| Compound | System | Theory | Remark | Result |
|---|---|---|---|---|
| a vacancy of O beside a vacancy of O in the same plane in free-standing monolayer SnO | - | HSE06 | not checked against measurements | pairing energy for neutral pair from neutral constituents (positive = bound) 0.58 eV |
| amorphous InGaZnO4 of low density (5.24 g/cm³) | Ga atom (neighbours O at 1.81, 1.82 and 1.85 Å; nearest metal Ga at 3.12 Å; 1.74 Å from the defect) with the most spin in its sphere at an O vacancy (charge +1; the missing O was bonded to 2 Ga and 2 Zn; nearest metals Ga at 1.7 Å, Ga at 1.9 Å, Zn at 2.5 Å, Zn at 3.3 Å and Zn at 3.7 Å) | HSE06 on r2SCAN geometries | a learned potential made the glass; this form is never the stable one in HSE06 | N_s↑ − N_s↓ in the atom's PAW sphere 0.055 electrons; p-electron spin moment of the atom within its PAW sphere 0.082 electrons; spin-up minus spin-down d occupation in the atom's PAW sphere 0.014 electrons |